With r2SCAN+rVV10, we obtain for KAl₅Sb₄Te₂ in I-4m2 a density of 4.15 g/cm³, an energy above competing phases of 24 meV/atom and a cohesive energy of 3.44 eV/atom.